With MS0, we obtain for a TiVMoPt(110) slab (F-43m) (8.7 Å slab) a WF of 4.7 eV.
Calculations on the (110) surface of Ag5Zn2Ga4 (C2/m) (9.0 Å film) with BEEF-vdW yield a WF of 4.3 eV.
With PBEsol, we obtain for an atomically thin sheet of UO2Br (remark: doubtful) a WF of 5.5 eV.
With r2SCAN, we obtain for an ordered Ta2W2.5Mo0.5(110) slab (P4/mmm) (9.0 Å slab) a WF of 4.7 eV.
With SCAN+rVV10, we obtain for a Sc3Au2CuZn3(10-10) slab (P-62m) (18.2 Å slab) a WF of 3.8 eV.
With LDA, we obtain for the (010) surface of Ca2Cu2Si (C2/c) (11.0 Å film) a WF of 3.2 eV.
Calculations on a CaAlF6(001) slab (Fm-3m) (4.0 Å slab) with WC (remark: doubtful) yield a WF of 8.9 eV.
With SOGGA, we obtain for a CaY2Au2CuIn3(110) slab (Amm2) (7.1 Å slab) a WF of 3.3 eV.
With MS1, we obtain for a ZrCu2Zn(110) slab (Fm-3m) (6.5 Å slab) a WF of 3.9 eV.
With PBEsol, we obtain for a TaPt(110) slab (Pmma) (8.7 Å slab) a WF of 4.5 eV.
With N12, we obtain for the (10-11) surface of PtAg (P-3m1) (9.3 Å film) a WF of 4.4 eV.
Calculations on a CaMnSb2(100) slab (P4/nmm) (8.6 Å slab) with HSE06 (remark: not the ground state; doubtful) yield a WF of 4.0 eV.
With HSE06, we obtain for a TiTaW(11-20) slab (P3m1) (11.3 Å slab) a WF of 4.8 eV.
With r2SCAN, we obtain for a Ta3MoGa2C2(11-20) slab (P3m1) (7.7 Å slab) a WF of 4.0 eV.
Calculations on a LaYPd2In4(010) slab (Amm2) (4.6 Å slab) with r2SCAN yield a WF of 3.9 eV.
Calculations on a TaRuFeAl(110) slab (F-43m) (4.2 Å slab) with PBEsol+SOC (remark: doubtful) yield a WF of 4.6 eV.